Crystal	Symmetry	Case	Theory	Result
NaNbS6	Cc	Te substituting for S (site 1 of 6), 1 in 24	HSE	lattice constant a 7.683 angstrom; lattice parameter b 13.08 angstrom; lattice parameter c 7.241 angstrom; average nearest-neighbor distance at the doped site 2.379 angstrom; lattice volume change on a per-atom basis 2.199 %
tetragonal TaFe2Al intermetallic	P4/mmm, No. 123	-	r²SCAN	lattice constant a 4.118 angstrom; lattice parameter c 2.990 angstrom
monoclinic ordered In0.25Al0.75P	Pm, No. 6	-	r²SCAN	lattice constant a 6.475 angstrom; lattice parameter b 3.936 angstrom; lattice parameter c 6.824 angstrom
orthorhombic magnesium telluride (MgTe)	Imm2, No. 44	at a (110) biaxial strain of +0.5%	GGA-PBEsol	lattice constant a 4.532 angstrom; lattice parameter b 4.577 angstrom; lattice parameter c 6.473 angstrom
triclinic gallium titanium oxide (Ga4TiO8)	P-1, No. 2	-	r²SCAN	lattice constant a 3.032 angstrom; lattice parameter b 6.316 angstrom; lattice parameter c 8.043 angstrom
A15 IrNb3	-	Lu at the Ir position (LuIr), 25% Lu substitution	r²SCAN	lattice constant a 5.207 angstrom; mean dopant-site bond length (CN = 12) 2.983 angstrom; lattice volume change on a per-atom basis 3.418 %
scheelite-type O4VY	I41/a, No. 88	Ru at the vanadium position (Ru_V), sublattice concentration 1/4	r²SCAN	lattice constant a 5.054 angstrom; lattice parameter c 11.15 angstrom; mean dopant-site bond length (CN = 4) 1.837 angstrom; lattice volume change on a per-atom basis 0.540 %
monoclinic SbScSe2Te	Cm, No. 8	-	r2SCAN+D3(BJ)	lattice constant a 19.79 angstrom; lattice parameter b 3.998 angstrom; lattice parameter c 7.005 angstrom; volumetric mass density 5.455 g/cc; average nearest-neighbor distance 2.756 angstrom; lattice angle β of the conventional cell 96.30 deg